Simulation summary

Cs4Cu2Cd5S8 (No. 5) by r²SCAN -> shear modulus μ 10 GPa, Young modulus 27 GPa
SrHf3C2N2 (R-3m) by r²SCAN -> shear modulus μ 154 GPa, Young modulus 368 GPa
ordered CuBTe0.25Se1.75 (No. 1) by r²SCAN -> shear modulus μ 54 GPa, Young modulus 135 GPa
TiMoN2 (No. 59) by PBEsol -> shear modulus μ 215 GPa, Young modulus 532 GPa
MgNi3O7 (P-1) by r²SCAN -> shear modulus μ 96 GPa, Young modulus 247 GPa
La2NiMnO6 (No. 14) by r²SCAN+U -> shear modulus μ 82 GPa, Young modulus 211 GPa
As2Se5 (No. 40) by r²SCAN+rVV10 -> shear modulus μ 7 GPa, Young modulus 18 GPa
Ni2Ga2Ge2O9 (No. 165) by r²SCAN+U -> shear modulus μ 106 GPa, Young modulus 276 GPa
Na2PdAu3 (R-3m) by r²SCAN -> shear modulus μ 37 GPa, Young modulus 97 GPa
NbO(PO4) (No. 33) by r²SCAN -> shear modulus μ 53 GPa, Young modulus 131 GPa
Fe3Ni (No. 225) by r²SCAN -> shear modulus μ 92 GPa, Young modulus 238 GPa
BiV2SbO8 (No. 5) by r²SCAN -> shear modulus μ 19 GPa, Young modulus 43 GPa